At the r2SCAN+rVV10 level, ordered Mg$_{0.8}$Cd$_{0.2}$Te (space group P3m1) (at 300 K) shows a lattice thermal conductivity (a) of 6.5 W/(m K), a lattice thermal conductivity (b) of 6.5 W/(m K) and a lattice thermal conductivity (c) of 4.0 W/(m K).
At the r2SCAN+U level, layered lithium chromium oxide (space group R-3m) (at 300 K) shows a lattice thermal conductivity (a) of 20 W/(m K), a lattice thermal conductivity (b) of 20 W/(m K) and a lattice thermal conductivity (c) of 5.4 W/(m K).
At the r²SCAN level, Ba2TaMoN5 (space group Cmc21) (at 300 K) shows a lattice thermal conductivity (a) of 5.7 W/(m K), a lattice thermal conductivity (b) of 1.5 W/(m K) and a lattice thermal conductivity (c) of 2.0 W/(m K).
According to r²SCAN, Y$_3$RhO$_6$ (space group R-3) (at 600 K) has a lattice thermal conductivity (a) of 6.5 W/(m K), a lattice thermal conductivity (b) of 6.5 W/(m K) and a lattice thermal conductivity (c) of 4.4 W/(m K).
At the r²SCAN level, SrCuCrS$_3$ (space group Cmcm) (at 600 K) shows a lattice thermal conductivity (a) of 2.8 W/(m K), a lattice thermal conductivity (b) of 1.4 W/(m K) and a lattice thermal conductivity (c) of 1.4 W/(m K).
At the r²SCAN level, Ag$_2$MgF$_8$ (space group P2$_1$/c) (at 300 K) shows a lattice thermal conductivity (a) of 2.7 W/(m K), a lattice thermal conductivity (b) of 1.1 W/(m K) and a lattice thermal conductivity (c) of 2.2 W/(m K).
At the r2SCAN+U level, Sm$_2$NiMnO$_6$ (space group P2$_1$/c) (at 300 K) shows a lattice thermal conductivity (a) of 6.9 W/(m K), a lattice thermal conductivity (b) of 5.9 W/(m K) and a lattice thermal conductivity (c) of 7.5 W/(m K).
At the r2SCAN+rVV10 level, CaBi$_2$O$_4$ (space group C2/m) (at 600 K) shows a lattice thermal conductivity of 2.1 W/(m K), an isotopically pure lattice thermal conductivity of 2.1 W/(m K), a lattice thermal conductivity in 100 nm grains of 1.9 W/(m K), a lattice thermal diffusivity of 0.92 mm²/s, an isochoric heat capacity of 2.34 MJ/(m³ K) and a heat capacity weighted anharmonic linewidth percent of frequency of 7.4.
According to r2SCAN+rVV10, P$_2$S$_7$ (space group P2$_1$/c) (at 300 K) has a lattice thermal conductivity (c) of 1.3 W/(m K).
According to r²SCAN, SrTiGe$_2$O$_7$ (space group C2) (at 600 K) has a lattice thermal conductivity (a) of 2.2 W/(m K), a lattice thermal conductivity (b) of 1.7 W/(m K) and a lattice thermal conductivity (c) of 2.3 W/(m K).
According to r²SCAN, BaCu(CO$_3$)F$_2$ (space group Pbcm) (at 300 K) has a lattice thermal conductivity (a) of 1.3 W/(m K), a lattice thermal conductivity (b) of 1.7 W/(m K) and a lattice thermal conductivity (c) of 1.7 W/(m K).
According to r2SCAN+U, Mg$_2$VO$_3$ (space group P-3m1) (at 600 K) has a lattice thermal conductivity (a) of 15 W/(m K), a lattice thermal conductivity (b) of 15 W/(m K) and a lattice thermal conductivity (c) of 11 W/(m K).